Simulation summary

| Compound | Case | Theory | Remark | Result |
|---|---|---|---|---|
| bare TiN(100) | reaction NiCp2 → C10H9Ni* + H* (by C-H scission, with the H going to the surface's N; NiCp2 = bis(cyclopentadienyl)nickel), 1.16 nm² cell | RPBE//r²SCAN+rVV10 | r2SCAN+rVV10 missed its lab check on barriers; a higher saddle may lie on the way; a lower path may exist; the adsorbed molecule has a nearly broken bond | surface reaction barrier starting from the adsorbed state 1.42 eV |
| methylated amorphous SiO2 (a model of SiOCH), with 2.8 Si-CH3 and 1.4 OH per nm², carrying the product of O-H* + CoCp2 → O-Co(C5H5)* + CpH | reaction Co(C5H5)* + H2 → CoH(C5H5)* + H* (with that H on an atom that held the fragment), lateral cell area: 1.45 nm² | optB88-vdW//r²SCAN+rVV10 | not checked against measurements; a spin crossing wasn't calculated; one patch of a glass that a learned potential made; the precursor's own reaction is doubtful; the slab may have a lower form | surface reaction barrier starting from the adsorbed state 0.85 eV; ΔETS (vs. separated reactants) 0.21 eV |
| amorphous HfO2 with 6.7 OH/nm² | reaction Si3H8 → SiH(SiH3)2* + H*, lateral cell area: 1.19 nm² | optB88-vdW//r²SCAN+rVV10 | r2SCAN+rVV10 missed its lab check on barriers; one patch of a glass that a learned potential made | surface reaction barrier starting from the adsorbed state 1.20 eV; ΔETS (vs. separated reactants) 0.32 eV |
| β-Si3N4(0001) with 6.0 OH and 6.0 NH per nm², carrying the product of O-H* + Mo(NtBu)2(NMe2)2 → O-Mo(NtBu)2(NMe2)* + HNMe2 | reaction Mo(NtBu)2(NMe2)* + H2 → MoH(NtBu)2* + HNMe2, lateral cell area: 1.50 nm² | rev-vdW-DF2//r²SCAN+rVV10 | not checked against measurements; the adsorbed and transition states count from slightly different forms of the surface; the precursor's own reaction is doubtful; the reference surface relaxed to a lower form; the slab has a lower form | surface reaction barrier starting from the adsorbed state 1.51 eV |
| Si(100)-(2×1), with one H on each dimer atom, carrying the product of Si-H* + Ru(C6H6)(chd) → Si-Ru(C6H6)(chd·H)* | reaction Ru(C6H6)(chd·H)* + H2 → Ru(chd·H)(H2)* + C6H6 (with the co-reactant's H-H bond parted), lateral cell area: 1.18 nm² | optB88-vdW//r²SCAN+rVV10 | not checked against measurements; a higher saddle may lie on the way; a lower path may exist | surface reaction barrier starting from the adsorbed state 0.91 eV; ΔETS (vs. separated reactants) 0.81 eV |